First-principles data

Compound; Space group; Case; Method; Remark; Result
niobium tetrabromide (NbBr4); C2/m, No. 12; hole carriers; r2SCAN+SOC; "The undoped crystal's own electrons and holes change the coefficient by 10 μV/K or more up to 10¹⁸ per cm³ at 600 K and up to 10¹⁹ at 900 K, and the second set's often at heavier doping and lower temperature too. Those values, of which some even have their sign reversed, hang on the gap, and on giving electrons and holes the same relaxation time. r2SCAN usually makes a gap too narrow. HSE06 gives these bands a gap of 1.75 eV; The holes are so heavy that they may hop rather than move in bands, which the calculation assumes"; "Seebeck coefficient at 600 K and a carrier concentration of 1e+18 cm⁻³ 738 uV/K; Seebeck coefficient at 600 K and a carrier concentration of 1e+19 cm⁻³ 573 uV/K; Seebeck coefficient at 600 K and a carrier concentration of 1e+20 cm⁻³ 374 uV/K; Seebeck coefficient at 600 K and a carrier concentration of 1e+21 cm⁻³ 166 uV/K"
BaAsS3; P21/c, No. 14; T/K = 300; r2SCAN+rVV10; -; "frequency ω at which the normalized cumulative κ_L of 100 nm grains reaches 50% 31 cm⁻¹; frequency ω at which the normalized cumulative κ_L of 100 nm grains reaches 90% 74 cm⁻¹"
Ba2TiO4; I4/mmm; -; r²SCAN; -; "distance between the nearest titanium and oxygen atoms 1.97 angstrom; distance between the nearest barium and oxygen atoms 2.77 angstrom"
NiSnF4; P-1, No. 2; T/K = 300; r2SCAN+U; -; "frequency ω at which the normalized cumulative κ_L of 100 nm grains reaches 50% 65 cm⁻¹; frequency ω at which the normalized cumulative κ_L of 100 nm grains reaches 90% 310 cm⁻¹"